According to DFT-PBE, Rh<sub>2</sub>ZnO<sub>4</sub> spinel has a cell parameter a of 8.617 Å, a density of 6.959 g/cc and a mean nearest-neighbour distance of 2.039 Å. Experimentally, it has a = 8.52 Å (spinel). According to DFT-PBE, Nb<sub>2</sub>Ta<sub>2</sub>CN<sub>3</sub> (space group No. 187) (+1.6% (0001) biaxial strain) has a cell parameter a of 3.145 Å, a c-axis lattice parameter of 10.47 Å, a density of 11.14 g/cc, a mean nearest-neighbour distance of 2.213 Å, a smallest first-neighbour distance of tantalum of 2.184 Å and a largest Ta–ligand distance in the first coordination shell of 2.294 Å. According to rev-vdW-DF2, ReTiS<sub>4</sub> (space group No. 187) (at p = 4 GPa) has a cell parameter a of 3.248 Å, a c-axis lattice parameter of 10.85 Å, a density of 6.072 g/cc, a mean nearest-neighbour distance of 2.400 Å, a smallest first-neighbour distance of titanium of 2.405 Å and a largest Ti–ligand distance in the first coordination shell of 2.405 Å. At the DFT-PBE level, ZrCu (space group No. 8) (+1% (100) biaxial strain) shows a cell parameter a of 6.450 Å, a b-axis length of 8.365 Å, a c-axis lattice parameter of 5.464 Å, a density of 7.263 g/cc, a mean nearest-neighbour distance of 2.672 Å and a smallest first-neighbour distance of zirconium of 2.746 Å. Experimentally, unstrained ZrCu (amorphous, metallic glass) has a density of 7.33 g/cm³. According to DFT-PBEsol, Mn<sub>2</sub>LaKO<sub>6</sub> (space group No. 123) (non-spin-polarized) has a cell parameter a of 3.779 Å, a c-axis lattice parameter of 7.396 Å, a density of 6.035 g/cc and a mean nearest-neighbour distance of 2.001 Å. At the rev-vdW-DF2 level, SnSb<sub>2</sub>S<sub>2</sub>Te<sub>2</sub> (space group No. 160) shows a cell parameter a of 4.184 Å, a c-axis lattice parameter of 38.49 Å, a density of 5.819 g/cc and a mean nearest-neighbour distance of 2.877 Å. At the DFT-PBE level, Al<sub>4</sub>PAs<sub>2</sub>Sb (space group No. 156) shows a cell parameter a of 4.087 Å, a c-axis lattice parameter of 13.48 Å, a density of 3.494 g/cc and a mean nearest-neighbour distance of 2.478 Å. At the DFT-PBEsol level, Co<sub>2</sub>OTe (space group No. 156) (under uniaxial strain of +1.2% in the [11-20] direction) shows a cell parameter a of 3.409 Å, a c-axis lattice parameter of 5.785 Å, a density of 7.385 g/cc, a mean nearest-neighbour distance of 2.007 Å, a smallest first-neighbour distance of oxygen of 1.824 Å and a largest O–ligand distance in the first coordination shell of 1.980 Å. At the DFT-PBE level, LuYSi<sub>2</sub>O<sub>7</sub> (space group No. 5) shows a cell parameter a of 6.844 Å, a b-axis length of 8.955 Å, a c-axis lattice parameter of 4.767 Å, a density of 5.023 g/cc, a mean nearest-neighbour distance of 1.750 Å and an angle between the a and c axes of the conventional cell of 102.1 deg. According to DFT (LDA), ZrN (space group No. 194) (under uniaxial strain of +1.5% in the [11-20] direction) has a cell parameter a of 3.150 Å, a c-axis lattice parameter of 5.399 Å, a density of 7.463 g/cc, a mean nearest-neighbour distance of 2.256 Å, a smallest first-neighbour distance of zirconium of 2.256 Å and a largest Zr–ligand distance in the first coordination shell of 2.279 Å. In experiments on unstrained ZrN (Fm-3m), the density is 7.32 g/cm³ (theoretical density). According to DFT-PBEsol, AgNi<sub>4</sub>Er (space group No. 216) has a cell parameter a of 6.854 Å, a density of 10.52 g/cc, a mean nearest-neighbour distance of 2.556 Å, a smallest first-neighbour distance of silver of 2.840 Å and a largest Ag–ligand distance in the first coordination shell of 2.968 Å. At the PBE+D3(BJ) level, SnTiZr<sub>2</sub>Te<sub>8</sub> (space group No. 10) (under uniaxial strain of +1% in the [100] direction) shows a cell parameter a of 6.462 Å, a b-axis length of 7.909 Å, a c-axis lattice parameter of 6.781 Å, a density of 6.565 g/cc, a mean nearest-neighbour distance of 2.820 Å and a smallest first-neighbour distance of tellurium of 2.745 Å.